Calculated properties

Task: estimate the HSE06 hybrid DFT result for a substitutional sodium dopant in cubic diamond (C) (S = 1/2 center, net charge -2, symmetry ~C3v).
Answer: total net spin on carbon atoms 0.95 electrons and total net spin on sodium atoms 0.05 electrons

Q: What does HSE06 hybrid DFT give for a magnesium-on-silicon substitution in 3C-CSi (3C structure, Q = +1, electron spin 3/2, defect symmetry roughly Td (-43m))?
A: The total net spin on carbon atoms is 2.77 electrons, the total net spin on magnesium atoms is 0.16 electrons and the total net spin on silicon atoms is 0.07 electrons.

Task: estimate the DD-PBE0 on HSE06 geometries result for a carbon-on-oxygen substitution complexed with a lithium-on-gallium substitution in monoclinic Ga2O3 (spin-1/2 complex with net charge +1 and nearly Cs symmetry, on the gallium and oxygen sites with 6 O and 4 Ga neighbors at mean distances of 2.00 and 2.01 Å respectively) (remark: this charge is never the stable one).
Answer: total net spin on carbon atoms 0.60 electrons, total net spin on gallium atoms 0.08 electrons, total net spin on lithium atoms 0.05 electrons and total net spin on oxygen atoms 0.26 electrons